Computed values

Al3Ga2P2Sb3 (space group R3m), at 6 GPa / DFT-PBEsol (remark: without LO-TO splitting) / top zone-centre optical mode: 411 cm^-1
Ru2Mo (space group Cmcm) / r²SCAN+rVV10 / V/N: 14 Å³ per atom
InPtRh2B (space group P4/mmm) / DFT-HSE06 (remark: doubtful: it includes the strain energy of another functional's geometry) / formation enthalpy: -0.6 eV per atom
Rh2Pd (space group P-3m1) / DFT-r2SCAN / (ρλ)_ab: 4.056 10⁻¹⁶ Ω m² / ρλ product along [001]: 5.413 10⁻¹⁶ Ω m²
GaIn3P2As2 (space group Amm2), +3.38% shear strain between [100] and [010] / evGW@r²SCAN / theoretical minimum direct band gap: 0.806 eV
AlGa3PAs3 (space group Pmm2) / DFT-HSE06 (remark: doubtful: it includes the strain energy of another functional's geometry) / formation enthalpy: -0.5 eV per atom
MoTa3O6 (space group R3) / PET-OMat-S (machine-learned potential) / lowest optical phonon frequency at Γ (imaginary shown as negative): 122.7 cm^-1
LaAl3 (space group R-3m) / DFT (LDA) / electronic density of states near the Fermi level (within about 0.4 eV): 0.404 states/eV per atom
double perovskite La2MgGeO6 / DFT-r2SCAN / V/N: 12 Å³ per atom
Ir2CaSiP (space group I4mm) / BEEF-vdW / V/N: 16 Å³ per atom
AuGeAs2 (space group C2/m), +3% biaxial strain in the (100) plane, other dimensions held / DFT-HSE06 / theoretical VBM–CBM gap: 0.0 eV
RbKAuAs (space group P21/m) / DFT-r2SCAN (remark: doubtful) / ⟨ε∞⟩: 6.211 / orientationally averaged refractive index in the long-wavelength limit: 2.492
SrCaTi2F10 (space group C2) / DFT-PBEsol / formation enthalpy: -3.6 eV per atom
D022 Ni3Mo / DFT-HSE06 (remark: without LO-TO splitting) / top zone-centre optical mode: 270 cm^-1
SrSnS2 (space group Cm) / DFT-HSE06 / theoretical density: 4.188 g/cm3 / average distance from each atom to its closest neighbor: 2.719 angstrom / a-axis length: 6.002 angstrom / cell length b: 5.950 angstrom / c: 6.009 angstrom / conventional unit cell angle β: 91.54 °
HfW2ZrSi4 (space group Pm) / r²SCAN+SOC / formation enthalpy: -0.4 eV per atom